Computed values

Task: estimate the PBEsol ΔSCF on r2SCAN+rVV10 geometries result for a surface Pt atom (bonded to 9 Pt, and to C of the adsorbate; 0.2 Å above the adsorbate-free surface's top heavy atom; one of 2 alike) beside reacted AlEt3 (split into C2H5Al (on Pt) and 2 × C2H5 (on Pt)) on clean Pt(111) surface (adsorbed at an areal density of 0.94/nm²) (remark: its lab check passed, but had no case like this; other products may be lower).
Answer: core-level Pt 4f7/2 binding energy (from the Fermi level, calibrated to one measured line) 71.41 eV and core-level Pt 4f7/2 binding-energy shift (relative to the substrate's own line) 0.35 eV

Q: What does PBEsol ΔSCF on r2SCAN+rVV10 geometries give for a Pt atom (bonded to 4 C, and to 2 Ge of the surface) of intact adsorbed Pt(MeCp)Me3 on bare Ge(100), with buckled dimers (p(2×2)) (coverage 0.78 per nm²) (remark: its lab check passed, but had no case like this; partly dissociated, with a bond stretched by over 18%; its calibration, in a metal, may not carry over; at best metastable, as a reacted form is lower; less sure for a transition metal in a compound)?
A: The core-level Pt 4f7/2 binding energy (from the vacuum level of the adsorbate-free surface, calibrated to one measured line) is 77.36 eV.